Simulation summary

When the reaction Si3H8(g) → Si3H7* + H* (dissociative adsorption) at neighbouring atoms of two dimers in one row (bare Si and bare Si) on clean Si(001)-(2×1) surface (2.36 nm² supercell) is calculated with HSE06-D3(BJ)//r2SCAN+rVV10 (remark: r2SCAN+rVV10 missed its lab check on barriers; other bonds change too), the activation energy of the reverse reaction is 3.19 eV. We ran B2GP-PLYP-D3(BJ)//ωB97X-D3(BJ) on the gas-phase dissociation NbMe4 → NbMe3 + CH3 (remark: not checked against measurements) and found that its bond dissociation energy D_0 is 2.88 eV. We ran CCSD(T)//ωB97X-D3(BJ) on the gas-phase dissociative electron attachment e⁻ + TiCpCl2 → TiCpCl⁻ + Cl (remark: not checked against measurements; a ground state's spin is unsure) and found that its thermochemical onset at 0 K is 4.01 eV. When an isolated gold adatom at a B step on Au(111) is calculated with r2SCAN+rVV10, the adsorption energy difference between the foot of the step and the terrace (step minus terrace, negative if the step is favored) is -0.717 eV. When a 180° domain wall on (100) in tetragonal PbTiO3 containing an O vacancy (a, b lattice-matched to SrTiO3, defect charge +2 e, position (0.5, 0.5, 0) in fractions of the non-polar parent unit cell, 1 defect/145 Å² of domain wall, wall constrained to stay flat while moving) is calculated with r2SCAN on r2SCAN+rVV10 geometries (remark: not checked against measurements), the barrier to domain-wall motion in the defect-free reference, same wall area is 0.783 eV. We ran RPBE on r2SCAN geometries on substitutional Ti on the W site in amorphous WN (mean of the per-site values) (remark: not checked against measurements; a learned potential made the glass) and found that its ΔE_sub, reference: bulk Ti, bulk W is -2.37 eV. When gas-phase dissociative attachment (e + AlBr3(CO) → Br + AlBr2(CO)⁻, anion made up of weakly associated fragments) is calculated with PBE0-D3(BJ)//ωB97X-D3(BJ) (remark: not checked against measurements), the thermochemical onset at 0 K is 2.14 eV. When Mo at the Σ11 (113)[1-10] symmetric tilt grain boundary in fcc Ir (substituting for Ir, 1.17 solute atoms per nm²) is calculated with r²SCAN (remark: the solute's site lies off the boundary plane), the minimum Mo-Ir distance is 2.64 Å, the Mo solute Bader net charge is 1.23 e and the expansion normal to the boundary relative to the clean boundary is 0.00 Å.